First-principles data

At the transition-state theory on r2SCAN+rVV10 (no better than guessing on published processes) level, the initial uptake of MoCl5 with no inhibitor on bare Mo(110) versus bare amorphous Al2O3 (precursor at 10 Pa) (remark: this method missed its lab check on sticking probabilities; first steps on ideal surfaces, not a film's selectivity; one patch of a glass that a learned potential made; this approach missed its lab check on selectivity; uptake on Mo(110) may be too high; uptake on bare Al2O3 may be too high) shows a log10 of the uptake rate on Mo(110) over that on bare Al2O3 (250 °C) of 0.0, a log10 of the uptake rate on Mo(110) over that on bare Al2O3 (400 °C) of 0.0 and a log10 of the uptake rate on Mo(110) over that on bare Al2O3 (550 °C) of 0.0.